{"compound": "IrBrCl2", "space_group": "C2/m", "system": "193Ir Mössbauer spectrum", "method": "r2SCAN+rVV10", "chemical isomer shift of Ir relative to iridium metal [mm/s]": -1.72}
{"compound": "Ca5Ag4Sn intermetallic", "space_group": "P4/mmm", "method": "r2SCAN meta-GGA", "density of states at the Fermi energy [per eV per atom]": 0.64}
{"compound": "Pd4GaAl3 intermetallic", "space_group": "R-3m", "method": "r2SCAN meta-GGA", "average Bader volume per Pd atom [Å^3]": 20.5, "average Bader volume per Ga atom [Å^3]": 12.3, "average Bader volume per Al atom [Å^3]": 6.6}
{"compound": "FeCoPd4 intermetallic", "space_group": "P4/mmm", "method": "r2SCAN meta-GGA", "magnetic moment [μB/atom]": 1.10}
{"compound": "Cu8Zn2Al intermetallic", "space_group": "C2/m", "method": "r2SCAN meta-GGA", "single-crystal elastic constant C11 [GPa]": 232, "single-crystal elastic constant C12 [GPa]": 136, "single-crystal elastic constant C13 [GPa]": 72.3, "single-crystal elastic constant C22 [GPa]": 173, "single-crystal elastic constant C23 [GPa]": 136, "single-crystal elastic constant C33 [GPa]": 235}
{"compound": "SSi3Te3Y8", "space_group": "R-3m", "method": "r2SCAN+rVV10", "N(E_F) including spin-orbit coupling [per eV per atom]": 0.38}
{"compound": "plutonium pentafluoride (PuF5)", "space_group": "I4/m", "method": "r2SCAN+rVV10", "Pu-projected spin moment magnitude from a calculation with spin-orbit coupling [μB]": 2.47}
{"compound": "CoAlOsO6", "space_group": "P-31c", "method": "r2SCAN+U", "magnetic moment [μB/atom]": 0.22}
{"compound": "FeOTe", "space_group": "Pmma", "method": "r2SCAN+rVV10", "single-crystal elastic constant C44 [GPa]": 37.3, "single-crystal elastic constant C55 [GPa]": 107, "single-crystal elastic constant C66 [GPa]": 29.4}
{"compound": "C14H13N2O6V", "space_group": "P-1", "method": "r2SCAN+rVV10", "m_h* (14° from b) [m_0]": 1.2, "effective hole mass 14° away from the [10−1] direction [m_0]": 5.8, "m_h at 25° to the (100) plane normal [m_0]": 12}
{"compound": "Ag6InNO11", "space_group": "Fmm2", "method": "r2SCAN meta-GGA", "2p-projected electron count per N site in the occupied bands": 1.8, "mean energy of the filled nitrogen 2p states measured from the Fermi level [eV]": -9.65, "2p-projected electron count per O site in the occupied bands": 4.8, "mean energy of the filled oxygen 2p states measured from the Fermi level [eV]": -4.09}
{"compound": "cesium ytterbium sulfide (CsYbS2)", "space_group": "R-3m", "method": "r2SCAN+rVV10", "bulk modulus B [GPa]": 45}